| formula | system | method | remark | maximum coverage before sites run out or added molecules gain over 0.6 eV less than the first [molecules per nm²] |
|---|---|---|---|---|
| amorphous SiO₂ film surface with an areal OH density of 4.1/nm² | inhibitor layer of butylamine (bound by BuNH2 + OH* → C4H10N* + H2O), surface cell area 1.45 nm² | optB88-vdW//r2SCAN+rVV10 | r2SCAN+rVV10 missed its lab check on layers' densities and losses; one patch of a glass that a learned potential made; the full layer is unfavourable at 200 °C and 100 Pa; the slab has a lower form; this layer may not form | 3.4 |